DFT results

r2SCAN+rVV10 run on Cs₂LiAlAs₂ in Ibam, #72 finished: indirect-exciton binding energy E_b with phonon screening included = 0.1361 eV, lowest exciton binding energy including phonon screening = 0.1361 eV, ground-state exciton radius with lattice screening = 5.8 Å, proportion of the lowest exciton's binding energy removed by lattice screening, whether it is direct or indirect = 34 %, ħω_ph at 90% of cumulative ionic screening = 39 meV